Simulation summary

We ran DFT (PBEsol) on ordered YTa0.5Nb0.5O4 in P2 and found that its formation energy per atom is -3.34 eV/atom.
When the lanthanum yttrium indium selenide LaY2In3Se6 in C2/m (ordered, space group C2/m, 56% unlike pairs) is calculated with DFT (PBEsol), the formation energy per atom is -1.29 eV/atom.
When Sn2SiSSe5 in P3m1 (same cell size and shape as Sn2GeSSe5) is calculated with DFT-LDA (remark: doubtful: the gap is so narrow that the bands may be crossed or inverted), the computed lowest direct bandgap is 0.282 eV.
When the Mg-La-Ni-Al compound MgLaNi2Al2 in P-3m1 is calculated with MACE-MPA-0 (machine-learned potential), the V/N is 18.6 A^3/atom.